DFT results

* cubic Al3Si (space group No. 221): r²SCAN ε2 at 3 eV excluding the intraband (Drude) term 8.8, ε2 at 5 eV excluding the intraband (Drude) term 1.9
* HfTiFe4 (space group F-43m): r²SCAN absorption cross section per unit volume of a small sphere in water from 400 to 700 nm 13 μm²/μm³, absorption cross section per unit volume of a small sphere in water from 700 to 1350 nm 3.4 μm²/μm³
* monoclinic MgCu5 (space group No. 12): r²SCAN absorption cross section per unit volume of a small sphere in water from 400 to 700 nm 30 μm²/μm³, absorption cross section per unit volume of a small sphere in water from 700 to 1350 nm 0.96 μm²/μm³
* cubic Cs2RbWF6 (space group No. 225): r²SCAN+U first-neighbor distance r(W–F) 2.08 Å, first-neighbor distance r(Rb–F) 2.64 Å, first-neighbor distance r(Cs–F) 3.35 Å
* orthorhombic CaPd2Bi (space group No. 59): r²SCAN absorption cross section per unit volume of a small sphere in water from 400 to 700 nm 21 μm²/μm³, absorption cross section per unit volume of a small sphere in water from 700 to 1350 nm 7.5 μm²/μm³
* CaCu2Sn2 (space group C2/m): r²SCAN colour parameter L* 76, CIE 1976 a* coordinate 0.00, b* value 0.00, colour coordinate C* (CIELAB) 0.00
* Y4C (space group P-3m1): r²SCAN number of interstitial electrons per formula unit 0.27
* orthorhombic Mg6GaSn2 (space group No. 71): r²SCAN dip position in the reflection spectrum 390 nm, reflectance R(λ_dip) 66 %
* trigonal BaMgCdAs2 (space group No. 156): r²SCAN+rVV10 electron effective mass mn* (density of states) 0.12 m0, effective conduction band density of states (300 K) 1e+18 cm^-3, energy offset of the second conduction band from the first 0.91 eV, valence-band hole effective mass 0.42 m0, valence-band density-of-states effective mass 0.85 m0, NV (300 K) 2e+19 cm^-3
* Tb3Au3Ga8 (space group Immm): r²SCAN absorption cross section per unit volume of a small sphere in water from 400 to 700 nm 10 μm²/μm³, absorption cross section per unit volume of a small sphere in water from 700 to 1350 nm 3.3 μm²/μm³
* orthorhombic La2AuGaSe5 (space group No. 36): r²SCAN+rVV10 ratio of bulk to shear moduli (K/G) 2.71, speed of longitudinal sound waves 3.49 km s⁻¹, transverse sound velocity 1.74 km s⁻¹, mean acoustic wave velocity 1.95 km s⁻¹, characteristic Debye temperature Θ 198 K, κL,min 0.45 W/(m·K)
* orthorhombic CsIrTaO6 (space group No. 74): r²SCAN Weiss temperature 35 K
* CaPd3F9 (space group Cc): r²SCAN first-neighbor distance r(Pd–F) 1.95 Å, first-neighbor distance r(Ca–F) 2.17 Å
* trigonal KCaCrF6 (space group No. 163): r²SCAN+U magnetization 0.23 T
* tetragonal Zr2TaMo (space group No. 99): r²SCAN Re(ε) at 633 nm 0.65, imaginary relative permittivity (2nk) at 633 nm 22
* tetragonal Ba2Pt5P (space group No. 107): r²SCAN avg. Bader charge (Ba) 1.32 e, avg. Bader charge (Pt) -0.55 e, avg. Bader charge (P) 0.12 e
* trigonal La3In2Sn (space group No. 164): r²SCAN B0 52 GPa
* monoclinic NaCuP2O7 (space group No. 9): r²SCAN energy separation ΔE to the next valence band 0.11 eV
* tetragonal Mg2Ir3PdSn4 (space group No. 115): r²SCAN hyperbolic window width 0.00 eV, average interband ε₂ between 800 and 2500 nm 34
* tetragonal Ag2SO4 (space group No. 121): r²SCAN first-neighbor distance r(S–O) 1.49 Å, first-neighbor distance r(Ag–O) 2.37 Å
* triclinic C16H20Cl2FeMnN6O2 (space group No. 2): r²SCAN+rVV10 B0 16 GPa
* RbCe2(PO4)3 (space group R-3c): r²SCAN average Bader volume of Rb 28.4 Å^3, average Bader volume of Ce 16.1 Å^3, average Bader volume of P 2.9 Å^3, average Bader volume of O 18.3 Å^3
* TaNb14Rh (space group P4/mmm): r²SCAN Ta 5d partial density of states at the Fermi level per eV per Ta atom 1.02, Nb 4d partial density of states at the Fermi level per eV per Nb atom 0.92, Rh 4d partial density of states at the Fermi level per eV per Rh atom 0.37
* monoclinic SbO2F (space group No. 15): r²SCAN atomic volume 12.6 Å^3/atom
* rhombohedral Ba3LaBiS6 (space group No. 167): r²SCAN+rVV10 absolute value of eQV_zz/h at the lanthanum nucleus 61.6 MHz, highest-frequency La NQR line 13.2 MHz, electric field gradient (EFG) Vzz at bismuth nuclei -3.31 ×10²¹ V/m², Bi quadrupolar asymmetry parameter ηQ 0.00, absolute value of eQV_zz/h at the bismuth nucleus 33.8 MHz, highest-frequency Bi NQR line 5.63 MHz
* orthorhombic FrRb2PtO2 (space group No. 58): r²SCAN+rVV10 total magnetic moment per atom 0.00 μB per atom
* full-Heusler Fe2CrSi: r²SCAN per-atom electron population of the occupied Fe(3d) states 7.1, DOS-weighted average of E − E_VBM over occupied Fe 3d states -2.24 eV, per-atom electron population of the occupied Cr(3d) states 5.1, DOS-weighted average of E − E_VBM over occupied Cr 3d states -2.49 eV, per-atom electron population of the occupied Si(3p) states 3.0, DOS-weighted average of E − E_VBM over occupied Si 3p states -4.89 eV
* rhombohedral CaCo2Si (space group No. 166): r²SCAN Ca 3d partial density of states at the Fermi level per eV per Ca atom 0.14, Co 3d partial density of states at the Fermi level per eV per Co atom 0.31, Si 3p partial density of states at the Fermi level per eV per Si atom 0.34
* orthorhombic Ca3SbP (space group No. 51): r²SCAN+rVV10 per-atom electron population of the occupied Sb(5s) states 1.8, Sb 5s-band center vs. EF (occupied states) -9.00 eV, per-atom electron population of the occupied Sb(5p) states 4.9, Sb 5p-band center vs. EF (occupied states) -2.12 eV, per-atom electron population of the occupied P(3p) states 5.0, P 3p-band center vs. EF (occupied states) -2.30 eV
* tetragonal MgPd5Cu4 (space group No. 123): r²SCAN per-atom electron population of the occupied Pd(4d) states 9.5, Pd 4d-band center vs. EF (occupied states) -2.65 eV, per-atom electron population of the occupied Cu(3d) states 9.8, Cu 3d-band center vs. EF (occupied states) -2.00 eV
* Bi3GaO6 (space group P21/c): r²SCAN E_hull 116 meV/atom, atomisation energy per atom 4.05 eV atom⁻¹, density 9.49 g/cm3, formation enthalpy with spin-orbit coupling -1.237 eV atom⁻¹
* orthorhombic Na3NbS4 (space group No. 43): r²SCAN avg. Bader charge (Na) 0.87 e, avg. Bader charge (Nb) 1.95 e, avg. Bader charge (S) -1.14 e